## Au2 Nb3 in I4/mmm
r²SCAN results
free-carrier plasma frequency: 4.22 eV
rms band velocity at the Fermi level: 4.27 ×10⁵ m/s
ρλ: 12.4 ×10⁻¹⁶ Ω m²
lowest plasma frequency ωp: 3.53 eV
largest intraband plasma frequency: 4.53 eV
resistivity–mean free path product along the best axis: 10.9 ×10⁻¹⁶ Ω m²

## B14 Be1 Li1 in Imma
r²SCAN results
ε′(633 nm): 2.9
optical dielectric constant (imaginary part, 633 nm): 2.8

## Br12 Mn5 Pb1 in C2/m
r2SCAN+U+rVV10 results
electron effective mass along the b axis: 1.2 m₀
electron effective mass along the a axis: 1.2 m₀

## C11H14N2O6S in P2_1
r2SCAN+rVV10 results
C 2p orbital occupancy per atom: 2.6
occupied C 2p band center relative to the valence band maximum: -5.12 eV
H 1s orbital occupancy per atom: 0.6
occupied H 1s band center relative to the valence band maximum: -6.02 eV
O 2p orbital occupancy per atom: 4.6
occupied O 2p band center relative to the valence band maximum: -3.88 eV